Simulation summary

Crystal  Case  Theory  Remark  Result
gaseous Nb(SH)2  name: bis(sulfanyl)niobium  PBE0-D3(BJ)//ωB97X-D3(BJ)  not checked against measurements  vertical ionization energy 7.71 eV; adiabatic IP 7.29 eV; vertical first electron affinity 0.99 eV
gaseous SO3  name: sulfur trioxide  PBE0-D3(BJ)//ωB97X-D3(BJ)  -  vertical ionization energy 12.77 eV
gaseous GeH(GeH3)  name: (germyl)hydridogermanium  CCSD(T)//ωB97X-D3(BJ)  -  vertical ionization energy 8.82 eV
gaseous Ti(OMe)3  name: trimethoxotitanium  PBE0-D3(BJ)//ωB97X-D3(BJ)  not checked against measurements  vertical ionization energy 6.89 eV; adiabatic IP 6.63 eV
gaseous W(NH2)3  name: triamidotungsten  ωB97M-V//ωB97X-D3(BJ)  not checked against measurements  vertical ionization energy 7.33 eV; vertical first electron affinity 0.27 eV; electron affinity (adiabatic) 0.32 eV; VDE of the anion 0.30 eV
gaseous CrOCl3  name: trichlorooxochromium  r²SCAN-D4//ωB97X-D3(BJ)  not checked against measurements; the double hybrid and the other functionals disagree  vertical ionization energy 9.76 eV; adiabatic IP 9.61 eV; VDE of the anion 4.19 eV
gaseous GeH2(NMe2)  name: (dimethylamido)dihydridogermanium  r²SCAN-D4//ωB97X-D3(BJ)  not checked against measurements  vertical ionization energy 7.19 eV; adiabatic IP 6.57 eV; vertical first electron affinity 0.64 eV; electron affinity (adiabatic) 1.42 eV; VDE of the anion 2.29 eV
gaseous MoCl4(OMe)  name: tetrachloro(methoxo)molybdenum  B2GP-PLYP-D3(BJ)//ωB97X-D3(BJ)  not checked against measurements  vertical ionization energy 8.49 eV; adiabatic IP 8.21 eV; vertical first electron affinity 2.92 eV; electron affinity (adiabatic) 3.44 eV; VDE of the anion 3.68 eV
gaseous ZrCl2(OMe)2  name: dichlorodimethoxozirconium  r²SCAN-D4//ωB97X-D3(BJ)  not checked against measurements  vertical ionization energy 9.83 eV; adiabatic IP 9.68 eV; electron affinity (adiabatic) 0.49 eV; VDE of the anion 1.65 eV
gaseous Mo(EtCp)2H  name: bis(ethylcyclopentadienyl)hydridomolybdenum  r²SCAN-D4//ωB97X-D3(BJ)  not checked against measurements  vertical ionization energy 5.94 eV; vertical first electron affinity 0.46 eV; electron affinity (adiabatic) 0.66 eV; VDE of the anion 0.72 eV
gaseous Ag(OH)  name: hydroxosilver  B2GP-PLYP-D3(BJ)//ωB97X-D3(BJ)  not checked against measurements  vertical ionization energy 9.21 eV; adiabatic IP 8.93 eV; vertical first electron affinity 1.03 eV; electron affinity (adiabatic) 1.12 eV; VDE of the anion 1.19 eV
gaseous ZrCpCl  name: chloro(cyclopentadienyl)zirconium  ωB97M-V//ωB97X-D3(BJ)  not checked against measurements  vertical ionization energy 6.23 eV; adiabatic IP 6.21 eV; vertical first electron affinity 0.58 eV